With rSCAN, we obtain for AlAs₂HfTl [P4̄m2] (remark: doubtful: it includes the strain energy of another functional's geometry) a formation energy of -0.25 eV per atom.
With BLYP+D3, we obtain for Cd₂Te₃Zn [Cm] a formation energy of -0.42 eV per atom.
Calculations on Cs4Si3S3 [Fmm2] with PET-OMAD-S (machine-learned potential) yield a formation energy of -0.54 eV per atom.
Calculations on O₆ReSr₂Ti [Fm3̄m] with WC (remark: doubtful: it includes the strain energy of another functional's geometry) yield a formation energy of -2.71 eV per atom.
With PBE, we obtain for CaMgNH [C2] a formation energy of -0.67 eV per atom.
With PBEsol, we obtain for Al₃P₂Sb [P3m1] a formation energy of -0.35 eV per atom.
With r²SCAN, we obtain for CsAlSTe [Pmm2] a formation energy of -0.99 eV per atom.
With PET-OMAD-S (machine-learned potential), we obtain for ordered Mg₀.₅Zn₀.₅ [P6̄m2] a formation energy of 0.01 eV per atom. As measured, MgZn (phase not stated) has a formation enthalpy of -17.6 kJ/mol, or -0.0912 eV/atom.
With PBE+U, we obtain for Cu₃Fe₂O₆V [P3̄m1] a formation energy of -1.50 eV per atom.
Calculations on Ga₂GeS₇Sb₂ [P3m1] with rVV10 yield a formation energy of -0.45 eV per atom.
With SevenNet-0 (machine-learned potential), we obtain for In4Al2PSb5 [P3m1] a formation energy of -0.12 eV per atom.
Calculations on ReSe₄W [P6̄m2] with PBEsol (remark: doubtful: it includes the strain energy of another functional's geometry) yield a formation energy of -0.35 eV per atom.
Calculations on ordered AlP₀.₈As₀.₂ [R3m] with PET-MAD-S 1.6 (machine-learned potential) yield a formation energy of -0.71 eV per atom.
With PBE+SOC, we obtain for CGeSn₂ [P3m1] a formation energy of 0.67 eV per atom.
With PET-OMAD-S (machine-learned potential), we obtain for LiCuIn2Te4 [I-4] a formation energy of -0.39 eV per atom.
Calculations on EuNSbSn [P3m1] with SevenNet-0 (machine-learned potential) (remark: doubtful: it relaxed to a cell whose proportions differ from the given one's by over 8%) yield a formation energy of -0.09 eV per atom.
Calculations on N₂ScY [P4/mmm] with PBEsol yield a formation energy of -1.90 eV per atom.
Calculations on Sr2LaNbO6 [P4/mmm] with PBE yield a formation energy of -2.68 eV per atom.
With PBEsol, we obtain for a nanosheet of HfSrTe₆ a formation energy of -0.62 eV per atom.
With RPBE, we obtain for a nanosheet of S₄SnTi (remark: doubtful: it includes the strain energy of another functional's geometry) a formation energy of -0.70 eV per atom.
With PBEsol, we obtain for Au₂PdPt [P2/m] a formation energy of -0.02 eV per atom.
Calculations on Ba2PbTiO6 [Fm-3m] with SevenNet-l3i5 (machine-learned potential) yield a formation energy of -2.39 eV per atom.
With AM05, we obtain for Na2Mg3Te4 [P-43m] a formation energy of -0.78 eV per atom.
With SevenNet-0 (machine-learned potential), we obtain for PtSe₂TaTe₂ [Pm] (remark: doubtful: it includes the strain energy of another functional's geometry) a formation energy of -0.47 eV per atom.